DFT results

Q: What does DFT-r2SCAN give for ZnO (space group P63mc, #186) (wurtzite structure, in compression along [2-1-10], other stresses relaxed) (remark: past the first instability in r2SCAN)?
A: The min. Zn-O distance at max. stress (neighbors defined at zero strain) is 1.92 Å and the max. Zn-O interatomic distance at max. stress (zero-strain neighbor list) is 1.96 Å.